the gas-phase dissociative ionization e⁻ + Zn(allyl) → Zn⁺ + allyl + 2 e⁻ by ωB97M-V//ωB97X-D3(BJ) (remark: not checked against measurements) -> thermochemical threshold energy at 0 K 9.46 eV
EI fragmentation Co(CO)<sub>3</sub>(NO) + e⁻ → [CO]⁺ + Co(CO)<sub>2</sub>(NO) + 2e⁻ (gas phase) by B2GP-PLYP-D3(BJ)//ωB97X-D3(BJ) (remark: not checked against measurements) -> thermochemical threshold energy at 0 K 15.67 eV
gas-phase EI fragmentation pathway SiF<sub>3</sub>(SH) + e⁻ → SiF<sub>2</sub>(SH) + F⁺ + 2e⁻ by r2SCAN-D4//ωB97X-D3(BJ) (remark: not checked against measurements) -> thermochemical threshold energy at 0 K 24.21 eV
gas-phase dissociative ionization e⁻ + GaCl(NMe3) → Ga(NMe3) + Cl⁺ + 2 e⁻ by B2GP-PLYP-D3(BJ)//ωB97X-D3(BJ) (remark: not checked against measurements) -> thermochemical threshold energy at 0 K 17.70 eV
dissociative electron attachment to gas-phase Ge<sub>2</sub>H<sub>4</sub> yielding H⁻ and GeH<sub>2</sub>GeH, parent molecule: digermene by CCSD(T)//ωB97X-D3(BJ) (remark: not checked against measurements) -> thermochemical threshold energy at 0 K 2.26 eV
gas-phase dissociative ionization e⁻ + HfCl3(OEt) → HfCl3⁺ + OEt + 2 e⁻ by B2GP-PLYP-D3(BJ)//ωB97X-D3(BJ) (remark: not checked against measurements; a structure keeps a stray imaginary mode) -> thermochemical threshold energy at 0 K 13.25 eV
dissociative electron attachment to gas-phase SiFClBrI yielding Cl⁻ and SiFBrI by CCSD(T)//ωB97X-D3(BJ) (remark: not checked against measurements) -> thermochemical threshold energy at 0 K 1.09 eV
gas-phase dissociative ionization e⁻ + Al(iPr) → Al⁺ + iPr + 2 e⁻ by PBE0-D3(BJ)//ωB97X-D3(BJ) (remark: not checked against measurements) -> thermochemical threshold energy at 0 K 8.50 eV